| Crystal | Symmetry | Case | Functional | Remark | Result |
|---|---|---|---|---|---|
| AlBPSb | Pmm2 | neutral B-on-P antisite, 32-atom cell | r2SCAN | - | density of electronic states g(E) within roughly 0.4 eV on either side of the Fermi level 0.134 states/eV per atom |
| cubic rhenium trioxide | - | - | r2SCAN+SOC | doubtful: the k-mesh, or the interpolation on it, may be too coarse | density of electronic states g(E) within roughly 0.4 eV on either side of the Fermi level 0.240 states/eV per atom |
| diiron boride (Fe₂B) | I4/mcm | neutral B-on-Fe antisite, 24-atom cell | r2SCAN | - | density of electronic states g(E) within roughly 0.4 eV on either side of the Fermi level 0.476 states/eV per atom; DOS spin polarization near EF -41.21 %; total magnetic moment per cell 32.55 μ_B; highest spin moment of any atom 2.379 μ_B |
| Co₂Ni₃PtSi₆ | Pm | - | PBE | - | density of electronic states g(E) within roughly 0.4 eV on either side of the Fermi level 0.283 states/eV per atom |